Computed values

compound, space group, case, method, remark, result
ordered K0.6Na0.4Cl, "Immm, #71", "(100) face, 8.3 Å thick", PBEsol, -, surface energy σ 0.3 J/m²
SrCo2As2, "I4/mmm, #139", -, PBEsol, -, "near-Fermi-level density of states (DOS, window half-width ≈ 0.4 eV) 0.741 states/eV per atom; near-EF spin polarization 15.49 %; largest on-site spin moment 0.466 μB"
elemental silicon, "C2/m, #12", "neutral V_Si defect (site 3 of 4), calculated in a cell of 48 atoms", PBE, "doubtful: the moment doesn't fit the electron count, so bands are partly filled on this k-mesh", computed highest occupied to lowest unoccupied eigenvalue gap 0.000 eV
AlInO3, "P63/mmc, #194", "(10-10) face, 5.7 Å thick", PBE, -, surface energy σ 0.8 J/m²
SnSi2CGe2, "P1, #1", "P_C defect (3-fold site), site fraction 1/6", PET-OMat-S (machine-learned potential), -, ΔE_sub -2.4 eV
Ca3In2As4, Pnnm, "(001) surface, 6.5 Å film", PET-MAD-S 1.6 (machine-learned potential), -, surface energy σ 0.9 J/m²
titanium monosilicide, "Cmmm, #65", "(010) face, 10.2 Å thick", PBEsol, doubtful: it includes the strain energy of another functional's geometry, surface energy σ 1.4 J/m²
ordered Hf0.5Zr0.25Ti0.25N, "P2/m, #10", -, PET-OMat-S (machine-learned potential), -, ΔHf -1.8 eV atom⁻¹
BiSbOS2, -, freestanding sheet, r2SCAN, -, computed VBM–CBM gap 2.1 eV
copper chromium disulfide, "R3m, #160", "(11-20) face, 5.2 Å thick", SevenNet-l3i5 (machine-learned potential), -, surface energy σ 0.5 J/m²
trinickel tetrasulfide, "I41/amd, #141", "Cu_Ni defect (4-fold site), site fraction 1/12", LDA, -, "near-Fermi-level density of states (DOS, window half-width ≈ 0.4 eV) 0.627 states/eV per atom"
dicalcium lead tetraoxide, "Pbam, #55", "(010) face, 9.7 Å thick", MS2, -, computed minimum direct band gap 2.072 eV